Relaxed structures from a DFT study of these cases:
- solid Au(PCl3)Cl; molecular crystal
- gaseous Au(PCl3)Cl

They can include metastable forms, forms that only their symmetry keeps from distorting, and reference structures, such as a clean host or a free molecule. Many lattices were held, and may come from another functional.

The crystal (Au(PCl3)Cl), relaxed in rev-vdW-DF2 with the lattice free:
{"group": "P2_1/c", "cell": {"a": 7.278, "b": 14.505, "c": 6.05, "beta": 96.13}, "sites": [["Au", "4e", 0.0415, 0.236, 0.022], ["Cl", "4e", 0.1785, 0.6499, 0.9787], ["Cl", "4e", 0.1962, 0.0132, 0.8432], ["Cl", "4e", 0.3447, 0.0759, 0.3318], ["Cl", "4e", 0.4956, 0.1713, 0.9127], ["P", "4e", 0.2593, 0.1277, 0.0273]]}

A free molecule (1 Au, 4 Cl and 1 P atoms), relaxed in rev-vdW-DF2:
6
pbc="F F F"
Cl -2.112 -2.354 -2.064
Cl -0.648 1.738 1.514
Cl 1.618 -0.461 1.704
Cl 1.628 1.619 -0.679
Au -0.857 -0.955 -0.837
P 0.37 0.413 0.362
